Simulation summary

compound  system  theory  remark  result
a 2-atom Sb cluster on TiN(111), with a full layer of NH in the places of the next N  lowest flat-lying form  r2SCAN+rVV10  an idealized termination  r_min(Sb-Sb) within the cluster 2.52 Å; shortest bond length to surface H 2.76 Å; net Bader charge of the cluster -0.23 e; Hirshfeld-partitioned net spin moment on the supported cluster 0.2 μ_B; adhesion energy relative to the free cluster frozen in its supported geometry (positive = bound) 0.64 eV
Sb_6 on single-layer WSe2  lowest flat-lying form  r2SCAN+rVV10  the flat form isn't level  r_min(Sb-Sb) within the cluster 2.66 Å; shortest bond length to surface Se 3.44 Å; net Bader charge of the cluster 0.11 e; Hirshfeld-partitioned net spin moment on the supported cluster 0.2 μ_B; adhesion energy relative to the free cluster frozen in its supported geometry (positive = bound) 1.06 eV
Sb6 cluster on defective freestanding 1L-MoS2, with 1 of every 16 top-face S atoms missing  lowest heaped or upright form  r2SCAN+rVV10  -  r_min(Sb-Sb) within the cluster 2.80 Å; shortest bond length to surface Mo 2.68 Å; net Bader charge of the cluster 0.42 e; Hirshfeld-partitioned net spin moment on the supported cluster 0.0 μ_B; adhesion energy relative to the free cluster frozen in its supported geometry (positive = bound) 3.77 eV
antimony cluster containing 3 atoms, supported on tantalum(110)  lowest flat-lying form  r2SCAN+rVV10  -  r_min(Sb-Sb) within the cluster 3.10 Å; shortest bond length to surface Ta 2.76 Å; net Bader charge of the cluster -1.54 e; Hirshfeld-partitioned net spin moment on the supported cluster 0.0 μ_B; adhesion energy relative to the free cluster frozen in its supported geometry (positive = bound) 10.99 eV
5-atom Sb cluster on single-layer hexagonal BN  lowest heaped or upright form  r2SCAN+rVV10  -  r_min(Sb-Sb) within the cluster 2.80 Å; shortest bond length to surface B 3.52 Å; net Bader charge of the cluster 0.05 e; Hirshfeld-partitioned net spin moment on the supported cluster 1.1 μ_B; adhesion energy relative to the free cluster frozen in its supported geometry (positive = bound) 0.58 eV
Sb_3 on α-cristobalite SiO2(101) with 4.9 F/nm²  lowest flat-lying form  r2SCAN+rVV10  -  r_min(Sb-Sb) within the cluster 2.70 Å; shortest bond length to surface F 3.61 Å; net Bader charge of the cluster 0.08 e; Hirshfeld-partitioned net spin moment on the supported cluster 0.9 μ_B; adhesion energy relative to the free cluster frozen in its supported geometry (positive = bound) 0.38 eV
a 5-atom Sb cluster on bare tetragonal W2N(001), of the β-Mo2N type  lowest flat-lying form  PBEsol  the surface is metastable, as it has a lower form  r_min(Sb-Sb) within the cluster 2.80 Å; shortest bond length to surface W 2.78 Å; net Bader charge of the cluster -0.91 e; Hirshfeld-partitioned net spin moment on the supported cluster 0.0 μ_B; adhesion energy relative to the free cluster frozen in its supported geometry (positive = bound) 17.99 eV
Sb_4 on single-layer WS2  lowest flat-lying form  r2SCAN+rVV10  the flat form isn't level  r_min(Sb-Sb) within the cluster 2.77 Å; shortest bond length to surface S 3.59 Å; net Bader charge of the cluster 0.13 e; Hirshfeld-partitioned net spin moment on the supported cluster 0.0 μ_B; adhesion energy relative to the free cluster frozen in its supported geometry (positive = bound) 0.64 eV
a 5-atom Sb cluster on bare cubic TaN(100), distorted  lowest flat-lying form  PBEsol  a soft, vacancy-free slab, unlike the real crystal  r_min(Sb-Sb) within the cluster 2.82 Å; shortest bond length to surface Ta 2.79 Å; net Bader charge of the cluster -1.12 e; Hirshfeld-partitioned net spin moment on the supported cluster 0.0 μ_B; adhesion energy relative to the free cluster frozen in its supported geometry (positive = bound) 8.66 eV
cluster of 2 Sb atoms on Si(111) terminated by a single H on each top Si atom  lowest flat-lying form  r2SCAN+rVV10  -  r_min(Sb-Sb) within the cluster 2.48 Å; shortest bond length to surface H 3.15 Å; net Bader charge of the cluster 0.03 e; Hirshfeld-partitioned net spin moment on the supported cluster 0.0 μ_B; adhesion energy relative to the free cluster frozen in its supported geometry (positive = bound) 0.21 eV
clean m-HfO2(-111) surface with an adsorbed Sb_6 cluster  lowest flat-lying form  r2SCAN+rVV10  the flat form isn't level  r_min(Sb-Sb) within the cluster 2.77 Å; shortest bond length to surface O 2.03 Å; net Bader charge of the cluster 0.34 e; Hirshfeld-partitioned net spin moment on the supported cluster 0.0 μ_B; adhesion energy relative to the free cluster frozen in its supported geometry (positive = bound) 4.10 eV
Sb_5/graphene  lowest flat-lying form  r2SCAN+rVV10  -  r_min(Sb-Sb) within the cluster 2.66 Å; shortest bond length to surface C 3.61 Å; net Bader charge of the cluster 0.03 e; Hirshfeld-partitioned net spin moment on the supported cluster 0.9 μ_B; adhesion energy relative to the free cluster frozen in its supported geometry (positive = bound) 0.81 eV
antimony cluster containing 4 atoms, supported on tungsten(110)  lowest flat-lying form  r2SCAN+rVV10  -  r_min(Sb-Sb) within the cluster 3.11 Å; shortest bond length to surface W 2.68 Å; net Bader charge of the cluster -0.89 e; Hirshfeld-partitioned net spin moment on the supported cluster 0.0 μ_B; adhesion energy relative to the free cluster frozen in its supported geometry (positive = bound) 14.34 eV
antimony cluster containing 2 atoms, supported on copper(111)  lowest heaped or upright form  r2SCAN+rVV10  -  r_min(Sb-Sb) within the cluster 2.56 Å; shortest bond length to surface Cu 2.56 Å; net Bader charge of the cluster 0.00 e; Hirshfeld-partitioned net spin moment on the supported cluster 0.6 μ_B; adhesion energy relative to the free cluster frozen in its supported geometry (positive = bound) 1.80 eV
a 3-atom Sb cluster on bare α-Al2O3(0001)  lowest heaped or upright form  r2SCAN+rVV10  -  r_min(Sb-Sb) within the cluster 2.64 Å; shortest bond length to surface O 2.18 Å; net Bader charge of the cluster 0.00 e; Hirshfeld-partitioned net spin moment on the supported cluster 0.9 μ_B; adhesion energy relative to the free cluster frozen in its supported geometry (positive = bound) 1.78 eV
3-atom Sb cluster on the bare GaN(10-10) surface  lowest flat-lying form  r2SCAN+rVV10  -  r_min(Sb-Sb) within the cluster 2.85 Å; shortest bond length to surface N 2.11 Å; net Bader charge of the cluster 0.68 e; Hirshfeld-partitioned net spin moment on the supported cluster 0.4 μ_B; adhesion energy relative to the free cluster frozen in its supported geometry (positive = bound) 4.84 eV
a 4-atom Sb cluster on Ru(0001)  lowest flat-lying form  r2SCAN+rVV10  -  r_min(Sb-Sb) within the cluster 3.17 Å; shortest bond length to surface Ru 2.60 Å; net Bader charge of the cluster 0.75 e; Hirshfeld-partitioned net spin moment on the supported cluster 0.0 μ_B; adhesion energy relative to the free cluster frozen in its supported geometry (positive = bound) 15.08 eV